## bixbyite In2O3 (Ia-3), Zn on In's site, C2-symmetric In site, neutral, 1 unpaired electron, 1e20 defects/cm³
r²SCAN + T-matrix and Boltzmann transport results
remark: this method missed its lab check; leaves out scattering by the defect's spin or reorientation; the change in the bonds probably reaches beyond the atoms calculated; sensitive to a small gap between the defect's levels
phonon thermal conductivity kph at 300 K for a Casimir length of 20 nm: 3.58 W m-1 K-1
phonon thermal conductivity kph at 300 K for a Casimir length of 100 nm: 5.91 W m-1 K-1
phonon thermal conductivity kph at 300 K for a Casimir length of 1000 nm: 9.93 W m-1 K-1

## diamond (C), Mg-vacancy complex, spin-3/2 defect with charge -1, near-C_2h configuration
HSE results
remark: the ground state is unsure
spin population summed over all C atoms: 2.89 electrons
spin population summed over all Mg atoms: 0.11 electrons